Computed values

| compound | symmetry | theory | mean Bader basin volume (Sc) [Å³] | mean Bader basin volume (Hf) [Å³] | mean Bader basin volume (Pd) [Å³] |
|---|---|---|---|---|---|
| HfPd₆Sc₅ | Immm | r²SCAN | 11.0 | 13.9 | 24.5 |